Computed values

| formula | system | functional | remark | result |
|---|---|---|---|---|
| clean m-HfO$_{2}$(-111) | C atom (bonded to H and 2 C; one of 5 alike) of intact adsorbed aniline, adsorbed at an areal density of 0.76/nm² | PBEsol ΔSCF on r2SCAN+rVV10 geometries | not checked against measurements | ΔE$_{B}$ C 1s vs. gas-phase aniline C bonded to H and 2 C, mean over 5 such atoms 0.03 eV |
| α-cristobalite SiO$_{2}$(101) surface with 2.4 OSi(CH3)3 and 2.4 OH groups per nm² | C atom (in a molecule with no bond to the surface; bonded to H and 2 C; one of 5 alike) of intact adsorbed benzaldehyde, adsorbed at an areal density of 0.61/nm² | r2SCAN ΔSCF on r2SCAN+rVV10 geometries | not checked against measurements; one of several forms of this termination; at best metastable, as a reacted form is lower | core-level C 1s binding-energy shift (relative to C bonded to H and 2 C in gaseous benzaldehyde, a mean over 5 such atoms) -0.50 eV; initial-state part of the C 1s shift (relative to C bonded to H and 2 C in gaseous benzaldehyde, a mean over 5 such atoms) 0.18 eV; final-state (screening) part of the C 1s shift (relative to C bonded to H and 2 C in gaseous benzaldehyde, a mean over 5 such atoms) -0.68 eV |